DFT results

Q: What does DFT (PBEsol) give for Ta2MoBC2 in No. 63?
A: The computed Eg is 0.00 eV.

Task: estimate the DFT (r2SCAN) result for BaAu2Sn2 in No. 129.
Answer: computed Eg 0.00 eV